Computed values

According to r²SCAN, Ga4NiKAs2 (R-3m, rhombohedral) (spin-orbit: if heavy) has a phonon-limited resistivity at 300 K along the best direction in r2SCAN, with any correction for spin-orbit coupling of 15.84 μΩ cm, a ratio of the highest to the lowest resistivity by direction in r2SCAN, with any correction for spin-orbit coupling of 130.23, a phonon-limited resistivity at 77 K by Ziman's formula in r2SCAN, with any correction for spin-orbit coupling of 3.67 μΩ cm, a rise of the phonon-limited resistivity with temperature at 300 K in r2SCAN, with any correction for spin-orbit coupling of 0.363 % per K, a Drude lifetime of the electrons at 300 K in r2SCAN, with any correction for spin-orbit coupling of 19.4 fs and a plasma energy in r2SCAN, with any correction for spin-orbit coupling of 3.26 eV.
At the r²SCAN level, MoBiN3 (R3c, rhombohedral) shows a formation energy of 0.1 eV per atom.
At the r2SCAN+rVV10 level, Y5GeTe4 (I4/m, tetragonal) shows a contrast of the reflectance between polarisations at 633 nm of 3 points and a redness a* less yellowness b* of -4.0.
According to r²SCAN, W4ScC5 (P6_3/mmc, hexagonal) has a shear modulus of 222 GPa and a Young's modulus of 547 GPa.
According to HSE, TaCdSrN3 (Cc, monoclinic) (remark: without LO-TO splitting) has a highest zone-center phonon frequency of 897 cm⁻¹.
According to r²SCAN, BiSrKTeO6 (Pc, monoclinic) has a volume of 15 Å³ per atom.
According to r²SCAN, a (114) slab of W3Ta2Si10 (I4/mmm, tetragonal) has a surface energy of 2.5 J/m².
According to r²SCAN, Mo2V3TiSi2 (C2, monoclinic) has a volume of 14 Å³ per atom.